Simulation summary

Task: estimate the DFT (PBEsol) result for the (110) surface of Hf2TiNi [P4/mmm] (6.6 Å film).
Answer: work function φ 4.0 eV

Task: estimate the r2SCAN+SOC result for the (100) facet of monoclinic Ge4 Ta3 Zr2 [P21/c, No. 14] (13.0 Å thin film).
Answer: work function φ 4.6 eV

Task: estimate the r2SCAN+rVV10 result for the (100) facet of orthorhombic Co1 Ge2 Hf3 [Pnma, No. 62] (5.3 Å thin film).
Answer: work function φ 4.3 eV

Task: estimate the HSE12s result for a niobium substitutional on tantalum (Nb_Ta) in a sheet of Hf2 S1 Se5 Ta1 (site fraction 1/5) (remark: doubtful).
Answer: work function φ 5.0 eV

Task: estimate the r2SCAN+rVV10 result for the (100) facet of tetragonal Cu1 Pt1 W1 [P4/nmm, No. 129] (4.1 Å thin film).
Answer: work function φ 4.7 eV

Task: estimate the DFT (PBEsol) result for the (100) facet of tetragonal N4 Ti3 Zr1 [I4/mmm, No. 139] (8.6 Å thin film).
Answer: work function φ 2.6 eV

Q: What does DFT (PBEsol) give for a neutral missing hafnium atom (V_Hf) (4-fold site) in a sheet of Hf2 S3 Te1 (cell size N_atoms = 36) (remark: doubtful: this method may have relaxed the cell to another structure than the given one)?
A: The work function φ is 5.7 eV.

Task: estimate the TM result for a 2D sheet of tetragonal Co1 Mn1 S2 [P-4m2, No. 115] (1 monolayer).
Answer: work function φ 4.9 eV

Q: What does rev-vdW-DF2 give for the (110) surface of Mg2YAg [F-43m] (12.4 Å film)?
A: The work function φ is 3.6 eV.

Q: What does HSE03+SOC give for the (100) surface of Hf2PtSi2 [P4/mbm] (12.6 Å film) (remark: doubtful: this k-mesh is coarse for a metal)?
A: The work function φ is 3.6 eV.

Q: What does r2SCAN meta-GGA give for the (110) facet of monoclinic C3 N2 Zr6 [C2/m, No. 12] (14.1 Å thin film)?
A: The work function φ is 2.9 eV.

Q: What does r2SCAN meta-GGA give for the (11-20) facet of rhombohedral Al5 Co2 Ni1 Ru2 [R-3m, No. 166] (8.2 Å thin film)?
A: The work function φ is 4.8 eV.

Q: What does DFT (PBEsol) give for the (100) facet of tetragonal Ag3 Hf1 [P4/nmm, No. 129] (6.4 Å thin film)?
A: The work function φ is 3.8 eV.

Task: estimate the r2SCAN+D3(BJ) result for the (100) facet of monoclinic Ag2 F8 Sb1 [C2/m, No. 12] (10.0 Å thin film).
Answer: work function φ 7.1 eV

Q: What does r2SCAN meta-GGA give for the (010) surface of PtPdSi2 [P21/m] (3.6 Å film)?
A: The work function φ is 5.1 eV.

Q: What does r2SCAN meta-GGA give for a sheet of TcCl3 [C2/m] (2 layers)?
A: The work function φ is 5.6 eV.

Task: estimate the DFT (PBEsol) result for the (001) facet of monoclinic In1 La4 Rh1 [C2/c, No. 15] (11.2 Å thin film).
Answer: work function φ 2.7 eV

Q: What does BEEF-vdW give for the (010) facet of orthorhombic Ca1 Ga1 Rh1 Y1 [Amm2, No. 38] (4.0 Å thin film)?
A: The work function φ is 2.9 eV.

Q: What does DFT (PBEsol) give for a (110) film of PtZnIn (about 11 Å thick, with Sn for the outermost In)?
A: The work function φ is 4.5 eV.

Task: estimate the HSE06 hybrid DFT result for the (010) facet of orthorhombic Ca1 Mg1 Pd1 [Pnma, No. 62] (8.6 Å thin film).
Answer: work function φ 3.3 eV

Q: What does BLYP give for the (110) surface of MgAg2TeSe4 [Imma] (11.1 Å film)?
A: The work function φ is 4.6 eV.

Q: What does SG4 give for the (001) facet of tetragonal Rh2 W1 [I41/amd, No. 141] (11.5 Å thin film)?
A: The work function φ is 4.9 eV.

Q: What does HISS+SOC give for a 2D sheet of monoclinic Hf2 Nb1 S8 Zr1 [Pm, No. 6] (layer count 2)?
A: The work function φ is 5.5 eV.

Task: estimate the r2SCAN meta-GGA result for the (110) facet of tetragonal Ag1 Ga1 Sr2 [P4/mmm, No. 123] (10.8 Å thin film).
Answer: work function φ 2.7 eV

Q: What does HSE06 hybrid DFT give for the (100) facet of tetragonal Ge3 Ru1 Sr1 [I4mm, No. 107] (11.1 Å thin film)?
A: The work function φ is 3.8 eV.

Q: What does HSE06 hybrid DFT give for the (10-10) surface of Ca2Cu3Ga [P63/mmc] (13.8 Å film)?
A: The work function φ is 2.4 eV.

Q: What does DFT (PBEsol) give for the (001) surface of Mg3RhGa2 [Immm] (7.7 Å film)?
A: The work function φ is 3.6 eV.

Q: What does vdW-DF3-opt1 give for the (11-20) surface of RbPdF6 [R-3m] (3.9 Å film)?
A: The work function φ is 8.7 eV.

Q: What does r2SCAN meta-GGA give for a thin film exposing the (110) face of P1 Pt1 Ru1 (thickness ≈ 8 Å, Ir substituted for the outermost Pt)?
A: The work function φ is 4.9 eV.

Q: What does HSE06 hybrid DFT give for the (0001) facet of hexagonal Ga1 Rh1 Zn2 [P63/mmc, No. 194] (4.0 Å thin film) (remark: doubtful)?
A: The work function φ is 4.0 eV.

Task: estimate the r2SCAN meta-GGA result for a thin film exposing the (100) face of Ag4 Al2 La1 (about 10 Å thick, orientation given in the ordered crystal's axes, with copper in place of the outermost silver).
Answer: work function φ 3.9 eV

Task: estimate the DFT (PBEsol) result for the (010) surface of Ga2AlBAs4 [Cm] (5.7 Å film) (remark: doubtful).
Answer: work function φ 5.1 eV